When Pb2HgO2Cl2 in C2/m, No. 12 (biaxial ε_∥ = +1.2%, (010) plane) is calculated with DSH, the lowest photon energy hν with α ≥ 10 μm⁻¹ is 4.588 eV, the optical reflectance for 589 nm light is 13.75 %, the refractive index at 589 nm is 2.179, the imaginary refractive index (589 nm) is 0.000, the refractive index at 193 nm is 2.573 and the imaginary refractive index (193 nm) is 1.356.